Calculated properties

[r2SCAN ΔSCF] amorphous InGaZnO4, O atom (of a hydroxyl; neighbours Ga at 1.87 Å (which has 5 O), In at 2.10 Å (6 O); H at 0.995 Å; 1.0 Å from the defect) at interstitial H (charge +1; as a hydroxyl; nearest metals Ga at 2.3 Å, In at 2.6 Å, Ga at 2.6 Å, Zn at 2.7 Å and Ga at 2.9 Å) (remark: a learned potential made the glass; without the cell's charged background, about 0.2 eV higher per unit of positive charge): O 1s core-level binding energy shift relative to the O average in the defect-free film = 1.51 eV